[r2SCAN] gallium zinc oxide (amorphous, 1 Ga per 1 Zn), O atom (bonded to 2 Ga and 2 Zn; 3.33 Å from the defect) at an O vacancy holding two H (charge +2; as one H on metal and a hydroxyl; the missing O was bonded to 2 Ga and 1 Zn; nearest metals Ga at 1.9 Å, Ga at 1.9 Å, Ga at 3.5 Å, Zn at 3.8 Å and Ga at 3.8 Å) (remark: not checked against measurements; a learned potential made the glass; includes a lasting rearrangement of the glass; without the cell's charged background, about 0.2 eV higher per unit of positive charge; with the core hole its sign may differ): initial-state O 1s binding-energy shift (relative to its element's mean in the defect-free film) = 0.55 eV, initial-state O 1s binding-energy shift (relative to the same atom without the defect) = -0.08 eV
[r2SCAN] amorphous In-Ga oxide (In:Ga = 2:1), O atom (bonded to 2 In and 1 Ga; 2.80 Å from the defect) at interstitial H (charge -1; as H on metal; nearest metals In at 1.8 Å, In at 2.0 Å, Ga at 2.7 Å, In at 3.5 Å and In at 3.6 Å) (remark: not checked against measurements; a learned potential made the glass; usually not the lowest form at this charge; includes a lasting rearrangement of the glass; without the cell's charged background, about 0.2 eV higher per unit of positive charge; with the core hole its sign may differ): initial-state O 1s binding-energy shift (relative to its element's mean in the defect-free film) = 0.62 eV, initial-state O 1s binding-energy shift (relative to the same atom without the defect) = 0.25 eV
[r2SCAN] amorphous In-Zn oxide (In:Zn = 2:1), O atom (bonded to 3 In and 1 Zn; 2.47 Å from the defect) at an O vacancy with one H 3.3 Å away (charge -1; as H on metal; the missing O was bonded to 3 In and 1 Zn; the metals nearest to the vacant site are In at 1.8 Å, In at 1.9 Å, In at 2.0 Å, In at 3.4 Å and In at 3.5 Å) (remark: not checked against measurements; a learned potential made the glass; metals trap two of the electrons, and in HSE06 such forms are almost never as stable as charge +1; without the cell's charged background, about 0.2 eV higher per unit of positive charge; with the core hole its sign may differ): initial-state O 1s binding-energy shift (relative to its element's mean in the defect-free film) = 0.27 eV, initial-state O 1s binding-energy shift (relative to the same atom without the defect) = -0.12 eV
[r2SCAN] amorphous In-Ga-Zn oxide (In:Ga:Zn = 4:1:1), O atom (bonded to 4 In; 2.97 Å from the defect) at interstitial H (charge -1; as a hydroxyl; nearest metals In at 2.6 Å, In at 2.7 Å, In at 2.7 Å, In at 3.0 Å and In at 3.1 Å) (remark: not checked against measurements; a learned potential made the glass; it may ionize in a larger cell; metals trap two of the electrons, and in HSE06 such forms are almost never as stable as charge +1; without the cell's charged background, about 0.2 eV higher per unit of positive charge; with the core hole its sign may differ): initial-state O 1s binding-energy shift (relative to its element's mean in the defect-free film) = -0.39 eV, initial-state O 1s binding-energy shift (relative to the same atom without the defect) = -0.08 eV
[r2SCAN] indium zinc oxide (amorphous, 1 In per 1 Zn), O atom (bonded to 1 In and 3 Zn; 2.79 Å from the defect) at an O vacancy (charge +2; the missing O was bonded to 2 In and 2 Zn; nearest metals Zn at 2.1 Å, Zn at 2.2 Å, In at 2.3 Å, In at 2.8 Å and In at 3.3 Å) (remark: not checked against measurements; a learned potential made the glass; without the cell's charged background, about 0.2 eV higher per unit of positive charge; with the core hole its sign may differ): initial-state O 1s binding-energy shift (relative to its element's mean in the defect-free film) = 0.57 eV, initial-state O 1s binding-energy shift (relative to the same atom without the defect) = 0.44 eV
[r2SCAN] amorphous In-Ga-Zn oxide (In:Ga:Zn = 2:3:1), O atom (bonded to 1 In and 2 Ga; 3.07 Å from the defect) at interstitial H (charge +1; as a hydroxyl; nearest metals Ga at 2.5 Å, In at 2.7 Å, In at 2.9 Å, Zn at 3.1 Å and Ga at 3.1 Å) (remark: not checked against measurements; a learned potential made the glass; without the cell's charged background, about 0.2 eV higher per unit of positive charge; with the core hole its sign may differ): initial-state O 1s binding-energy shift (relative to its element's mean in the defect-free film) = 0.26 eV, initial-state O 1s binding-energy shift (relative to the same atom without the defect) = -0.01 eV
[r2SCAN] gallium zinc oxide (amorphous, 1 Ga per 5 Zn), O atom (bonded to 4 Zn; 3.45 Å from the defect) at interstitial H (charge -1; as a hydroxyl; nearest metals Zn at 2.4 Å, Zn at 2.5 Å, Zn at 2.6 Å, Zn at 2.6 Å and Zn at 2.8 Å) (remark: not checked against measurements; a learned potential made the glass; it may ionize in a larger cell; metals trap two of the electrons, and in HSE06 such forms are almost never as stable as charge +1; includes a lasting rearrangement of the glass; without the cell's charged background, about 0.2 eV higher per unit of positive charge; with the core hole its sign may differ): initial-state O 1s binding-energy shift (relative to its element's mean in the defect-free film) = 0.48 eV, initial-state O 1s binding-energy shift (relative to the same atom without the defect) = 0.41 eV
[r2SCAN] gallium zinc oxide (amorphous, 2 Ga per 1 Zn), O atom (neighbours Ga at 1.83 Å (which has 4 O), Ga at 1.88 Å (5 O), Ga at 1.91 Å (4 O); 3.2 Å from the defect) at an O vacancy (charge 0; the missing O was bonded to 2 Ga and 1 Zn; nearest metals Ga at 1.5 Å, Ga at 1.6 Å, Zn at 3.3 Å, Ga at 3.3 Å and Ga at 3.5 Å) (remark: not checked against measurements; a learned potential made the glass; with the core hole its sign may differ): initial-state O 1s binding-energy shift (relative to its element's mean in the defect-free film) = -0.24 eV, initial-state O 1s binding-energy shift (relative to the same atom without the defect) = -0.46 eV
[r2SCAN] amorphous Ga2O3, O atom (bonded to 3 Ga; 2.55 Å from the defect) at interstitial H (charge +1; as a hydroxyl; nearest metals Ga at 2.4 Å, Ga at 2.7 Å, Ga at 3.1 Å, Ga at 3.3 Å and Ga at 3.3 Å) (remark: not checked against measurements; a learned potential made the glass; without the cell's charged background, about 0.2 eV higher per unit of positive charge; with the core hole its sign may differ): initial-state O 1s binding-energy shift (relative to its element's mean in the defect-free film) = 0.09 eV, initial-state O 1s binding-energy shift (relative to the same atom without the defect) = 0.21 eV
[r2SCAN] non-crystalline In–Ga–Zn oxide with [In]:[Ga]:[Zn] = 1:3:6, O atom (neighbours Zn at 1.90 Å (which has 3 O), Zn at 1.95 Å (4 O), Zn at 1.98 Å (4 O), Zn at 2.04 Å (4 O); 2.84 Å from the defect) at interstitial H (charge -1; as H on metal; nearest metals Zn at 1.6 Å, Zn at 1.7 Å, Zn at 2.8 Å, Zn at 2.8 Å and Ga at 2.9 Å) (remark: not checked against measurements; a learned potential made the glass; usually not the lowest form at this charge; includes a lasting rearrangement of the glass; without the cell's charged background, about 0.2 eV higher per unit of positive charge; with the core hole its sign may differ): initial-state O 1s binding-energy shift (relative to its element's mean in the defect-free film) = -0.81 eV, initial-state O 1s binding-energy shift (relative to the same atom without the defect) = -0.65 eV
[r2SCAN] non-crystalline In–Ga–Zn oxide with [In]:[Ga]:[Zn] = 5:1:6, O atom (bonded to 1 In and 3 Zn; 3.21 Å from the defect) at interstitial H (charge -1; as a hydroxyl; nearest metals Zn at 2.6 Å, In at 2.7 Å, Ga at 2.8 Å, Zn at 2.8 Å and In at 2.8 Å) (remark: not checked against measurements; a learned potential made the glass; it may ionize in a larger cell; metals trap two of the electrons, and in HSE06 such forms are almost never as stable as charge +1; without the cell's charged background, about 0.2 eV higher per unit of positive charge; with the core hole its sign may differ): initial-state O 1s binding-energy shift (relative to its element's mean in the defect-free film) = -0.12 eV, initial-state O 1s binding-energy shift (relative to the same atom without the defect) = -0.03 eV
[r2SCAN] non-crystalline In–Ga–Zn oxide with [In]:[Ga]:[Zn] = 2:1:1, O atom (bonded to 1 In, 1 Ga and 2 Zn; 3.40 Å from the defect) at interstitial H (charge -1; as H on metal; nearest metals In at 1.8 Å, In at 1.9 Å, Zn at 2.7 Å, Zn at 3.0 Å and In at 3.2 Å) (remark: not checked against measurements; a learned potential made the glass; usually not the lowest form at this charge; without the cell's charged background, about 0.2 eV higher per unit of positive charge; with the core hole its sign may differ): initial-state O 1s binding-energy shift (relative to its element's mean in the defect-free film) = 0.37 eV, initial-state O 1s binding-energy shift (relative to the same atom without the defect) = 0.20 eV
[r2SCAN] amorphous In-Ga-Zn oxide (In:Ga:Zn = 3:2:1), O atom (bonded to 3 In and 1 Zn; 3.62 Å from the defect) at an O vacancy (charge +2; the missing O was bonded to 1 In, 1 Ga and 1 Zn; nearest metals In at 2.2 Å, Ga at 2.5 Å, Zn at 2.7 Å, Zn at 2.7 Å and In at 3.5 Å) (remark: not checked against measurements; a learned potential made the glass; without the cell's charged background, about 0.2 eV higher per unit of positive charge; with the core hole its sign may differ): initial-state O 1s binding-energy shift (relative to its element's mean in the defect-free film) = -0.16 eV, initial-state O 1s binding-energy shift (relative to the same atom without the defect) = 0.02 eV
[r2SCAN] non-crystalline In–Ga–Zn oxide with [In]:[Ga]:[Zn] = 1:4:1, O atom (bonded to 1 In, 1 Ga and 1 Zn; 2.98 Å from the defect) at an O vacancy holding one H (charge -1; as H on metal; the missing O was bonded to 1 In, 1 Ga and 1 Zn; nearest metals Ga at 1.5 Å, In at 1.8 Å, Zn at 2.3 Å, In at 3.4 Å and Ga at 3.6 Å) (remark: not checked against measurements; a learned potential made the glass; metals trap two of the electrons, and in HSE06 such forms are almost never as stable as charge +1; without the cell's charged background, about 0.2 eV higher per unit of positive charge; with the core hole its sign may differ): initial-state O 1s binding-energy shift (relative to its element's mean in the defect-free film) = -0.34 eV, initial-state O 1s binding-energy shift (relative to the same atom without the defect) = -0.12 eV
[r2SCAN] amorphous In-Ga oxide (In:Ga = 1:2), O atom (bonded to 3 In and 1 Ga; 3.81 Å from the defect) at interstitial H (charge +1; as a hydroxyl; nearest metals Ga at 2.3 Å, In at 2.4 Å, In at 2.6 Å, Ga at 2.7 Å and In at 2.9 Å) (remark: not checked against measurements; a learned potential made the glass; without the cell's charged background, about 0.2 eV higher per unit of positive charge; with the core hole its sign may differ): initial-state O 1s binding-energy shift (relative to its element's mean in the defect-free film) = 0.19 eV, initial-state O 1s binding-energy shift (relative to the same atom without the defect) = 0.14 eV
[r2SCAN] InGaZnO4 quenched into the amorphous state at 3 K ps⁻¹, O atom (bonded to 2 In, 1 Ga and 1 Zn; 3.85 Å from the defect) at an O vacancy with one H 2.4 Å away (charge -1; as H on metal; the missing O was bonded to 2 Ga and 1 Zn; the metals nearest to the vacant site are Zn at 1.4 Å, Ga at 1.4 Å, Ga at 2.0 Å, Zn at 3.4 Å and Zn at 3.7 Å) (remark: not checked against measurements; a learned potential made the glass; it may ionize in a larger cell; metals trap two of the electrons, and in HSE06 such forms are almost never as stable as charge +1; without the cell's charged background, about 0.2 eV higher per unit of positive charge; with the core hole its sign may differ): initial-state O 1s binding-energy shift (relative to its element's mean in the defect-free film) = 0.14 eV, initial-state O 1s binding-energy shift (relative to the same atom without the defect) = 0.00 eV
[r2SCAN] amorphous In2O3, O atom (bonded to 4 In; 3.93 Å from the defect) at interstitial H (charge -1; as a hydroxyl; nearest metals In at 2.5 Å, In at 2.6 Å, In at 2.7 Å, In at 2.8 Å and In at 2.9 Å) (remark: not checked against measurements; a learned potential made the glass; it may ionize in a larger cell; metals trap two of the electrons, and in HSE06 such forms are almost never as stable as charge +1; includes a lasting rearrangement of the glass; without the cell's charged background, about 0.2 eV higher per unit of positive charge; with the core hole its sign may differ): initial-state O 1s binding-energy shift (relative to its element's mean in the defect-free film) = 0.13 eV, initial-state O 1s binding-energy shift (relative to the same atom without the defect) = 0.19 eV
[r2SCAN] gallium zinc oxide (amorphous, 5 Ga per 1 Zn), O atom (bonded to 3 Ga; 2.81 Å from the defect) at an O vacancy with one H 3.9 Å away (charge +1; as H on metal; the missing O was bonded to 3 Ga; the metals nearest to the vacant site are Ga at 1.8 Å, Ga at 2.1 Å, Ga at 2.4 Å, Ga at 2.9 Å and Ga at 3.2 Å) (remark: not checked against measurements; a learned potential made the glass; without the cell's charged background, about 0.2 eV higher per unit of positive charge; with the core hole its sign may differ): initial-state O 1s binding-energy shift (relative to its element's mean in the defect-free film) = 0.56 eV, initial-state O 1s binding-energy shift (relative to the same atom without the defect) = 0.02 eV
[r2SCAN] non-crystalline In–Ga–Zn oxide with [In]:[Ga]:[Zn] = 1:1:2, O atom (bonded to 1 In, 1 Ga and 1 Zn; 1.57 Å from the defect) at interstitial H (charge +1; as a hydroxyl; nearest metals Ga at 2.5 Å, Zn at 2.6 Å, Ga at 2.7 Å, In at 2.7 Å and In at 2.8 Å) (remark: not checked against measurements; a learned potential made the glass; includes a lasting rearrangement of the glass; without the cell's charged background, about 0.2 eV higher per unit of positive charge; with the core hole its sign may differ): initial-state O 1s binding-energy shift (relative to its element's mean in the defect-free film) = -0.03 eV, initial-state O 1s binding-energy shift (relative to the same atom without the defect) = 0.12 eV
[r2SCAN] non-crystalline In–Ga–Zn oxide with [In]:[Ga]:[Zn] = 3:1:1, O atom (bonded to 2 In, 1 Ga and 1 Zn; 3.94 Å from the defect) at an O vacancy with one H 2.2 Å away (charge -1; as H on metal; the missing O was bonded to 4 In; the metals nearest to the vacant site are In at 1.8 Å, In at 2.0 Å, In at 2.4 Å, In at 2.6 Å and In at 3.7 Å) (remark: not checked against measurements; a learned potential made the glass; it may ionize in a larger cell; metals trap two of the electrons, and in HSE06 such forms are almost never as stable as charge +1; without the cell's charged background, about 0.2 eV higher per unit of positive charge; with the core hole its sign may differ): initial-state O 1s binding-energy shift (relative to its element's mean in the defect-free film) = -0.27 eV, initial-state O 1s binding-energy shift (relative to the same atom without the defect) = -0.11 eV
[r2SCAN] indium gallium oxide (amorphous, 1 In per 1 Ga), O atom (bonded to 2 In and 1 Ga; 2.95 Å from the defect) at an O vacancy (charge 0; the missing O was bonded to 3 In and 1 Ga; nearest metals In at 1.7 Å, Ga at 1.8 Å, In at 2.2 Å, In at 2.6 Å and Ga at 3.0 Å) (remark: not checked against measurements; a learned potential made the glass; with the core hole its sign may differ): initial-state O 1s binding-energy shift (relative to its element's mean in the defect-free film) = -0.31 eV, initial-state O 1s binding-energy shift (relative to the same atom without the defect) = -0.14 eV
[r2SCAN] gallium zinc oxide (amorphous, 1 Ga per 2 Zn), O atom (bonded to 1 Ga and 3 Zn; 3.13 Å from the defect) at an O vacancy holding one H (charge -1; as H on metal; the missing O was bonded to 1 Ga and 3 Zn; nearest metals Zn at 1.7 Å, Ga at 1.9 Å, Zn at 1.9 Å, Zn at 2.0 Å and Zn at 3.5 Å) (remark: not checked against measurements; a learned potential made the glass; it may ionize in a larger cell; metals trap two of the electrons, and in HSE06 such forms are almost never as stable as charge +1; without the cell's charged background, about 0.2 eV higher per unit of positive charge; with the core hole its sign may differ): initial-state O 1s binding-energy shift (relative to its element's mean in the defect-free film) = 0.01 eV, initial-state O 1s binding-energy shift (relative to the same atom without the defect) = -0.04 eV
[r2SCAN] non-crystalline In–Ga–Zn oxide with [In]:[Ga]:[Zn] = 1:2:1, O atom (bonded to 1 In and 3 Ga; 3.15 Å from the defect) at interstitial H (charge +1; as a hydroxyl; nearest metals Ga at 2.3 Å, In at 2.6 Å, Ga at 2.8 Å, Ga at 2.8 Å and Ga at 2.9 Å) (remark: not checked against measurements; a learned potential made the glass; without the cell's charged background, about 0.2 eV higher per unit of positive charge; with the core hole its sign may differ): initial-state O 1s binding-energy shift (relative to its element's mean in the defect-free film) = 0.18 eV, initial-state O 1s binding-energy shift (relative to the same atom without the defect) = 0.04 eV
[r2SCAN] indium zinc oxide (amorphous, 1 In per 5 Zn), O atom (bonded to 4 Zn; 3.54 Å from the defect) at an O vacancy holding one H (charge +1; as H on metal; the missing O was bonded to 4 Zn; nearest metals Zn at 1.9 Å, Zn at 1.9 Å, Zn at 2.1 Å, Zn at 2.6 Å and Zn at 3.2 Å) (remark: not checked against measurements; a learned potential made the glass; without the cell's charged background, about 0.2 eV higher per unit of positive charge; with the core hole its sign may differ): initial-state O 1s binding-energy shift (relative to its element's mean in the defect-free film) = -0.32 eV, initial-state O 1s binding-energy shift (relative to the same atom without the defect) = 0.12 eV
[r2SCAN] non-crystalline In–Ga–Zn oxide with [In]:[Ga]:[Zn] = 1:1:4, O atom (bonded to 1 In, 1 Ga and 1 Zn; 3.57 Å from the defect) at an O vacancy (charge +2; the missing O was bonded to 1 In and 2 Zn; nearest metals Zn at 1.9 Å, Zn at 2.2 Å, Zn at 2.6 Å, In at 3.0 Å and In at 3.4 Å) (remark: not checked against measurements; a learned potential made the glass; without the cell's charged background, about 0.2 eV higher per unit of positive charge; with the core hole its sign may differ): initial-state O 1s binding-energy shift (relative to its element's mean in the defect-free film) = -0.45 eV, initial-state O 1s binding-energy shift (relative to the same atom without the defect) = -0.24 eV
[r2SCAN] indium gallium oxide (amorphous, 3 In per 1 Ga), O atom (neighbours In at 2.03 Å (which has 4 O), In at 2.10 Å (6 O), In at 2.20 Å (5 O); 2.63 Å from the defect) at an O vacancy holding two H (charge 0; as two H on metals; the missing O was bonded to 3 In and 1 Ga; nearest metals Ga at 2.1 Å, In at 2.2 Å, In at 2.2 Å, In at 2.3 Å and In at 3.6 Å) (remark: not checked against measurements; a learned potential made the glass; with the core hole its sign may differ): initial-state O 1s binding-energy shift (relative to its element's mean in the defect-free film) = -0.56 eV, initial-state O 1s binding-energy shift (relative to the same atom without the defect) = -0.26 eV
[r2SCAN] indium gallium oxide (amorphous, 1 In per 5 Ga), O atom (bonded to 3 Ga; 3.01 Å from the defect) at interstitial H (charge +1; as a hydroxyl; nearest metals Ga at 2.2 Å, Ga at 2.5 Å, In at 2.6 Å, Ga at 2.8 Å and Ga at 3.0 Å) (remark: not checked against measurements; a learned potential made the glass; without the cell's charged background, about 0.2 eV higher per unit of positive charge; with the core hole its sign may differ): initial-state O 1s binding-energy shift (relative to its element's mean in the defect-free film) = 0.25 eV, initial-state O 1s binding-energy shift (relative to the same atom without the defect) = 0.22 eV
[r2SCAN] indium zinc oxide (amorphous, 1 In per 3 Zn), O atom (bonded to 4 Zn; 2.61 Å from the defect) at an O vacancy with one H 2.4 Å away (charge -1; as H on metal; the missing O was bonded to 1 In and 3 Zn; the metals nearest to the vacant site are In at 1.7 Å, Zn at 1.8 Å, Zn at 2.0 Å, Zn at 2.3 Å and In at 3.3 Å) (remark: not checked against measurements; a learned potential made the glass; it may ionize in a larger cell; metals trap two of the electrons, and in HSE06 such forms are almost never as stable as charge +1; without the cell's charged background, about 0.2 eV higher per unit of positive charge; with the core hole its sign may differ): initial-state O 1s binding-energy shift (relative to its element's mean in the defect-free film) = -0.08 eV, initial-state O 1s binding-energy shift (relative to the same atom without the defect) = -0.16 eV
[r2SCAN] non-crystalline In–Ga–Zn oxide with [In]:[Ga]:[Zn] = 10:1:1, O atom (bonded to 3 In and 1 Ga; 2.89 Å from the defect) at interstitial H (charge -1; as H on metal; nearest metals In at 1.8 Å, Zn at 2.7 Å, In at 2.9 Å, In at 3.3 Å and Ga at 3.3 Å) (remark: not checked against measurements; a learned potential made the glass; the structure isn't a minimum in HSE06; usually not the lowest form at this charge; without the cell's charged background, about 0.2 eV higher per unit of positive charge; with the core hole its sign may differ): initial-state O 1s binding-energy shift (relative to its element's mean in the defect-free film) = 0.22 eV, initial-state O 1s binding-energy shift (relative to the same atom without the defect) = -0.32 eV
[r2SCAN] amorphous In-Ga-Zn oxide (In:Ga:Zn = 1:3:2), O atom (bonded to 2 Ga and 2 Zn; to 2 Ga and 1 Zn without the defect; 3.79 Å from the defect) at an O vacancy (charge +2; the missing O was bonded to 2 Ga; nearest metals Ga at 1.6 Å, Ga at 2.7 Å, Zn at 2.8 Å, Ga at 3.1 Å and In at 3.5 Å) (remark: not checked against measurements; a learned potential made the glass; includes a lasting rearrangement of the glass; without the cell's charged background, about 0.2 eV higher per unit of positive charge; with the core hole its sign may differ): initial-state O 1s binding-energy shift (relative to its element's mean in the defect-free film) = 0.03 eV, initial-state O 1s binding-energy shift (relative to the same atom without the defect) = 0.26 eV
[r2SCAN] non-crystalline In–Ga–Zn oxide with [In]:[Ga]:[Zn] = 2:1:3, O atom (neighbours Zn at 2.10 Å (which has 5 O), In at 2.19 Å (5 O), In at 2.21 Å (5 O), In at 2.48 Å (6 O), In at 2.53 Å (6 O)), sample 7, generated by quenching, no defect introduced (remark: not checked against measurements; a learned potential made the glass): initial-state O 1s binding-energy shift (relative to its element's mean in the defect-free film) = 0.20 eV
[r2SCAN] amorphous In-Zn oxide (In:Zn = 1:2), O atom (bonded to 1 In and 3 Zn; 3.54 Å from the defect) at an O vacancy (charge +2; the missing O was bonded to 4 Zn; nearest metals Zn at 2.0 Å, Zn at 2.1 Å, Zn at 2.3 Å, Zn at 2.5 Å and Zn at 3.5 Å) (remark: not checked against measurements; a learned potential made the glass; includes a lasting rearrangement of the glass; without the cell's charged background, about 0.2 eV higher per unit of positive charge; with the core hole its sign may differ): initial-state O 1s binding-energy shift (relative to its element's mean in the defect-free film) = 0.17 eV, initial-state O 1s binding-energy shift (relative to the same atom without the defect) = -0.04 eV